Within transition-state theory with Eckart tunneling on ωB97M-V//ωB97X-D3(BJ), the gas-phase ligand exchange Ir(acac)(CO)2 + SiH3N(CH3)2 → Ir(N(CH3)2)(CO)2 + SiH3OC(CH3)(CHC(CH3)(O)) (acac: acetylacetonate) (remark: not checked against measurements; a far lower saddle may exist) is found to have a log10(k∞/k_coll) at 100 °C of -18.2, a log10(k∞/k_coll) at 200 °C of -15.4, a log10(k∞/k_coll) at 300 °C of -13.8 and a log10(k∞/k_coll) at 400 °C of -12.8.
Oxygen trapped by the aluminum vacancy in Ru-Al compound Ru2Al3 (space group I4/mmm) (the lowest of the inequivalent Al sites, O next to 4 Al and 1 Ru, one Ru atom moved from its own site to a site of Al) was studied in DFT-r2SCAN, where its lowest of the three local vibrational mode energies of O (host atoms fixed) equals 44 meV, its O vibrational energy ħω (middle of three modes, frozen host lattice) equals 48 meV and its highest O vibrational frequency ħω in the rigid-lattice approximation equals 65 meV.
Ru diffusing interstitially in w-aluminum nitride (path: the lowest for long-range travel within one plane, charge +2) was studied in DFT-HSE06 (remark: not checked against measurements), where its Em equals 3.46 eV.
Within ωB97M-V/SMD//B3LYP-D4, aqueous Si-O scission with F⁻ as the etching species (SiF3-OSi(OH)3 cluster for SiO2) (3 further explicit waters, etchant at 1 mol/L, associative path) (remark: this method missed its lab check; no saddle was found, so a constrained structure stands in for it) is found to have an electronic energy of the first transition state (Si-F bond formation) relative to the separated reactants of -62.9 kJ/mol.
Within DFT-r2SCAN, the N_{O}–H_{i} pair in anatase titanium dioxide (charge 0, Cs symmetry, atom: the defect's H, with 1 N as neighbours) is found to have an on-site force constant along the stiffest axis (all other atoms fixed) of 39.4 eV/Å², an on-site IFC (intermediate axis, other atoms fixed) of 2.94 eV/Å², an on-site IFC (softest axis, other atoms fixed) of 1.66 eV/Å² and a ΔZPE (H − D, harmonic approximation) of 85 meV.
aluminum cluster containing 2 atoms, supported on copper(111) (lowest form found, unreacted with the surface) was studied in r²SCAN+rVV10 (remark: this method missed its lab check), where its −E_form per atom of the adsorbed cluster, relative to isolated adatoms (positive = stable) equals 0.16 eV, its energy required to detach a single atom from the cluster onto the bare surface as an isolated adatom equals 0.32 eV, its E_f/atom, referenced to the bulk metal equals 0.25 eV and its Eb/n relative to isolated gas-phase atoms (positive = bound) equals 3.49 eV.
Within r²SCAN+rVV10, the etch step (*O)3Si(CH3) + F(g) → (*O)3Si(CH2•) + HF(g) (F• taking H) on α-cristobalite SiO2(101) with 4.9 single silanols per nm² (1.63 nm² cell) is found to have a ΔE_ZPE for the reaction, from isolated reactants to isolated products of -0.11 eV.
Within r²SCAN on r²SCAN+rVV10 geometries, a surface Hf atom (bonded to 6 O, and to Cl of the adsorbate; 1.3 Å below the adsorbate-free surface's top heavy atom) beside intact adsorbed AlMe2Cl on bare (-111) surface of monoclinic HfO2 (coverage 0.76 per nm²) is found to have a ground-state q_Bader(Hf) of 2.63 e and a QTAIM charge of Hf in the presence of the core hole, including the hole's charge of 2.75 e.